Calculated properties

formula	space group	system	method	remark	result
β-Ga2O3	C2/m	Ir on Ga's site, charge +2, spin 1, on the Ga site with 6 O at a mean 2.00 Å, about Cs symmetry, nucleus: Ir with 6 O at 1.91 to 2.01 Å, part of the defect and with the most spin	HSE06	transition-metal guests' couplings missed their lab check; much of the isotropic part may be the PAW potential's error; the PAW potential made test molecules' isotropic parts too large; the orbital term is left out, and may be large; the isotropic part lacks core polarization; in a test radical the isotropic part was over 25% off the all-electron value	¹⁹³Ir A-tensor principal component of least magnitude -55.3 MHz; principal ¹⁹³Ir hyperfine coupling constant (second largest in magnitude) -86.6 MHz; principal ¹⁹³Ir hyperfine coupling constant (largest in magnitude) -87.8 MHz
diamond cubic Si	Fd-3m	Zn on Si's site next to interstitial C, net spin 0 μB at charge 0 and 1 μB at charge -1, in a metastable form at charge -1	HSE06	it has rearranged away from the named sites; the same atoms are lower as another defect; one charge would lose its carrier to a band	offset ΔQ of the potential energy curve minima for charge states 0 and -1 2.81 amu^½ Å; max. atomic displacement, 0/-1 0.29 Å
atomic Al adsorbed on Al/Rh-terminated RhAl(110) precovered with 4.0 Cl per nm²	-	1.01 nm² cell	rev-vdW-DF2	the layer rearranges into a higher form than its reference, and a lower one may exist; an adsorbed state may be short-lived	shortest Al-Rh distance (adsorbate Al, surface Rh) 2.38 Å; shortest Al-Al bond length at the adsorbate/surface interface 2.83 Å
β-Si3N4(0001) with 6.0 NH2 and 6.0 NH per nm²	-	band of the free N-H stretch of hydrogen-bonded NH2 bonded to Hf and Si (one mode per cell) at the reacting site after the step N-H* + HfBr4 → N-HfBr3* + HBr, 1.5 nm² cell	r²SCAN+rVV10	the product may have lower forms	⟨d⟩ of the stretching bonds 1.021 Å; axial component of the bond's Cartesian interatomic force constant 38.7 eV/Å²
amorphous indium-gallium oxide (1:5 In:Ga)	-	O atom (bonded to 1 In and 2 Ga; 2.79 Å from the defect) at an O vacancy holding one H (charge -1; as H on metal; the missing O was bonded to 1 In and 2 Ga; nearest metals In at 1.9 Å, Ga at 2.0 Å, Ga at 2.8 Å, Ga at 3.5 Å and Ga at 3.6 Å)	LAK on r²SCAN geometries	such values missed their lab check; a learned potential made the glass; it may ionize in a larger cell; metals trap two of the electrons, and in HSE06 such forms are almost never as stable as charge +1	oxygen-17 quadrupolar coupling C_Q 5.31 MHz
reaction Al(EtCp)Cl2* → Al(EtCp)Cl* + Cl* on Al/Ru-terminated RuAl(110)	-	-	harmonic transition-state theory on RPBE//rev-vdW-DF2	an adsorbate's ring lies on the surface, and has nearly left its metal	log₁₀ of the forward rate constant k$_{f}$ (s⁻¹) at 200 °C 7.9; log₁₀ of the forward rate constant k$_{f}$ (s⁻¹) at 300 °C 8.7; log₁₀ of the forward rate constant k$_{f}$ (s⁻¹) at 400 °C 9.3; log10 k$_{b}$ (s⁻¹ per site, unit coverages) at 300 °C 9.1
the reaction SiH2Cl2* → SiHCl2* + H* on Ni/Si-terminated NiSi(111) precovered with 2.6 PF3 per nm²	-	1.16 nm² cell	r²SCAN+rVV10//rev-vdW-DF2	the same calculation in rev-vdW-DF2 missed its lab check on clean surfaces' barriers; the barrier may be too high, as the path starts above the reactants' lowest state; the layer rearranges into a higher form than its reference, and a lower one may exist; it binds differently on the clean surface	change in transition-state energy from the clean surface, with both energies relative to the gas 0.45 eV
interstitial H in amorphous Ga-Sn oxide (Ga:Sn = 1:1)	-	mean over sites	r²SCAN	a learned potential made the glass; not checked against measurements; some of its traps are shallow in r2SCAN, and may ionise in a larger cell	ΔE(hydride → OH beside 2 trapped e⁻, q = -1) -1.09 eV
antipolar orthorhombic Pbca ZrO$_{2}$ with cation fractions of 6.25% yttrium and 3.12% molybdenum	-	stress-free, one quasi-random Zr29Y2MoO64 cell	r²SCAN+rVV10	not checked against measurements	shortest lattice parameter of the pseudocubic cell 5.044 Å; intermediate-length cell edge in the pseudocubic setting 5.095 Å; longest pseudocubic lattice parameter 5.267 Å
an O vacancy near the interface of amorphous HfO2 on amorphous In2O3	-	0.6 Å into the amorphous In2O3 from interface 1, at a site bonded to 1 Hf + 2 In	HSE06	one site in one model	integrated spin density in charge state +2 0.00 μ_B; shortest In-Hf distance across the vacancy in charge state +2 3.61 Å
amorphous indium-gallium oxide (2:1 In:Ga)	-	O atom (bonded to 1 In and 2 Ga; 3.86 Å from the defect) at an O vacancy holding two H (charge +2; as one H on metal and a hydroxyl; the missing O was bonded to 1 In and 2 Ga; nearest metals Ga at 1.8 Å, Ga at 2.0 Å, In at 2.6 Å, In at 3.3 Å and In at 3.3 Å)	r²SCAN	not checked against measurements; a learned potential made the glass; includes a lasting rearrangement of the glass; without the cell's charged background, about 0.2 eV higher per unit of positive charge; with the core hole its sign may differ	initial-state oxygen 1s core-electron binding energy minus its mean value in the film without defects -0.02 eV; initial-state O 1s core-level binding energy shift relative to the same atom in the defect-free structure -0.02 eV
polar orthorhombic ZrO$_{2}$ (space group Pca2_1) with 6.25% of the cations replaced by Sr and 12.5% by Nb	-	stress-free, one quasi-random Zr26Nb4Sr2O64 cell, uniform polarization reversal with the polar and spacer layers swapping roles	r²SCAN+rVV10	this method missed its lab check; real films switch at far lower fields	intrinsic coercive field from the maximum slope of the switching path, forward 5.8 MV/cm; intrinsic coercive field from the maximum slope of the switching path, backward 6.6 MV/cm